Computed values

crystal, symmetry, case, method, remark, result
AgSn2TeSe3, R-3m, "neutral Ag vacancy, 28-atom cell, from the pure elements", HSE06, doubtful: it includes the strain energy of another functional's geometry, formation energy -0.11 eV
orthorhombic LiMgInO₃(010) surface, Imm2, 10.7 Å film, SCAN, -, computed smallest direct gap 2.862 eV
monoclinic Mg₄Y₃Cu₂, C2/m, -, LDA, doubtful, density of states within about 0.2 eV of the Fermi level 0.698 states/eV per atom
tetragonal Hf₄VC₅(110) surface, I4/mmm, 9.1 Å film, rev-vdW-DF2, -, density of states within about 0.2 eV of the Fermi level 0.246 states/eV per atom
hexagonal CaHgSn(10-10) surface, P6₃mc, 4.2 Å film, r²SCAN, -, density of states within about 0.2 eV of the Fermi level 0.383 states/eV per atom
hexagonal ZrPtSi(10-10) surface, P6₃mc, 7.3 Å film, r²SCAN, -, density of states within about 0.2 eV of the Fermi level 0.591 states/eV per atom
monoclinic Na₂Li₂NpO₅(010) surface, Cm, 6.7 Å film, HSE06, -, ionization potential 5.17 eV
BaAuO2, R-3m, -, PBEsol, -, density of states within about 0.2 eV of the Fermi level 1.444 states/eV per atom; mean Fermi velocity 1.615 10⁵ m/s; shear modulus (Hill average) 11.63 GPa; Young's modulus (Hill average) 32.32 GPa; elastic constant C11 62.85 GPa; elastic constant C12 31.91 GPa